Rb2NpI2Cl4 [C2/m]
functional: HSE
calculated least direct gap: 2.93 eV

Ce3LiK3S8 [R-3m, #166]
functional: r2SCAN+rVV10 shifted to the HSE06 gap
calculated onset above band gap: 0.15 eV
onset of direct absorption at 10 per μm: 2.54 eV
direct absorption at 589 nm: 3.5 per μm
efficiency of an ideal solar cell 0.5 μm thick by direct absorption: 20.2 %

K2TeI4Cl2 [C2/m, #12]
functional: r2SCAN+rVV10
electrons per atom (filled shells, K 3p): 6.0
band centre from the valence band top (filled shells, K 3p): -13.10 eV
electrons per atom (filled shells, Te 5s): 2.0
band centre from the valence band top (filled shells, Te 5s): -11.06 eV
electrons per atom (filled shells, Te 5p): 3.0
electrons per atom (filled shells, I 5p): 5.4

Co2S3O12 [R-3c, #167]
functional: r2SCAN+U
mean Bader basin volume (Co): 7.5 Å³
mean Bader basin volume (S): 3.4 Å³
mean Bader basin volume (O): 15.6 Å³

AlRu3Mn2 [Cmmm, #65]
functional: r²SCAN
resistivity times mean free path along worst axis: 24.7 ×10⁻¹⁶ Ω m²

Bi2ZnSr2 [Pbcm, #57]
functional: r2SCAN+rVV10 shifted to the HSE06 gap
refractive index at 589 nm (along a): 4.88
refractive index at 589 nm (along b): 4.86
refractive index at 589 nm (along c): 5.11

Ga4Rh2Ca3 [C2/m, #12]
functional: r²SCAN
remark: metallic, and in good metals electrons carry most of the heat
bulk over shear modulus: 2.18
longitudinal sound speed: 4.36 km/s
transverse sound speed: 2.33 km/s
mean sound speed: 2.60 km/s
Debye temperature: 281 K
minimum lattice thermal conductivity: 0.66 W/(m K)

U2CeRb3Se6 [C2/m, #12]
functional: r2SCAN+rVV10 shifted to the HSE06 gap
refractive index at long wavelengths: 2.62
electronic permittivity: 6.85
refractive index at 589 nm: 2.01
birefringence at long wavelengths: 0.594
birefringence at 589 nm: 0.351
onset of direct absorption at 1 per μm: 1.04 eV

Fe5Ni6Zn [Immm]
functional: r²SCAN
magnetic moment: 1.53 μB/atom

K2CaSi2O8C [P6322, #182]
functional: r2SCAN + spin-orbit coupling
valence spin splitting: 0.00 meV
conduction spin splitting: 0.00 meV

Ac5As2O10Cl [C2/m]
functional: HSE
calculated band gap: 4.69 eV

HfSrGe2O7 [C2, #5]
functional: HSE
calculated band gap: 5.69 eV

half-Heusler YPdSb [F-43m]
functional: HSE
calculated band gap: 0.44 eV

CsYB4H16 [I41/a, #88]
functional: r²SCAN
electron effective mass: 2.10 m_e

C5H6NO7V3 [P21, #4]
functional: r2SCAN+rVV10 shifted to the HSE06 gap
refractive index at 589 nm (nearly perpendicular to the bc plane): 1.91
refractive index at 589 nm (along b): 1.98
refractive index at 589 nm (at 8° from c): 2.01

Sr2Al [I4/mmm]
functional: r²SCAN
field gradient Vzz (Sr): 0.37 ×10²¹ V/m²
field gradient's asymmetry (Sr): 0.00
quadrupole coupling size (Sr): 2.75 MHz
highest NQR line (Sr): 0.459 MHz
field gradient Vzz (Al): -0.67 ×10²¹ V/m²
field gradient's asymmetry (Al): 0.00